Formula & System & Theory & Result \\
\hline
one K adatom on free-standing graphene with a H-saturated four-atom hole (one C and its three neighbours removed), one H per each of 6 edge atoms & at the relaxed adatom position & r2SCAN+rVV10 & atoms-in-molecules (AIM) charge on K 0.90 e; Hirshfeld spin moment of K 0.00 Bohr magnetons; net magnetic moment (spin) 1 Bohr magnetons; shortest K–C distance d$_{min}$ 2.77 Å \\
K single atom on defective free-standing 1H-WSe$_{2}$ monolayer with a four-atom vacancy (1 W + 3 neighbouring Se) cut from the upper side & landing site for approach from below & r2SCAN+rVV10 & atoms-in-molecules (AIM) charge on K 0.87 e; Hirshfeld spin moment of K 0.00 Bohr magnetons; net magnetic moment (spin) 1 Bohr magnetons; shortest K–Se distance d$_{min}$ 3.42 Å; shortest K–W distance d$_{min}$ 3.70 Å \\